Simulation summary

When the point defect Ce(Y) in YRu2Si2 (I4/mmm) (1 out of 5) is calculated with r²SCAN, the density of states within about 0.4 eV of the Fermi level is 0.648 states/eV per atom.
When the ordered GeS0.5Te0.5(010) surface (Cm) (9.9 Å slab) is calculated with PBEsol, the electron affinity is 4.2 eV.
We ran PBE on Ga6BiPO14 (R3m) and found that its hole mass (harmonic mean over directions) is 4.149 m_e.
When the anatase-type ZrO2(001) surface (5.3 Å slab) is calculated with optB88-vdW, the surface energy is 1.4 J/m2. In experiments on ZrO2 (monoclinic, P21/c), the mean surface energy is 3.4 J/m² (surface enthalpy, anhydrous surface, averaged over facets, calorimetry on nanoparticles).